DFT results

non-crystalline InGaZnO4 formed by cooling at 3 kelvin per picosecond, In atom (bonded to 5 O at 2.02 to 2.26 Å) (the lower in coupling of 2 such), defect-free, quenched sample 5
functional: LAK on r2SCAN geometries
remark: such values missed their lab check, which had only other elements; a learned potential made the glass; the sign means little, as η is near 1
C_Q (e²qQ/h) of ¹¹⁵In: -71 MHz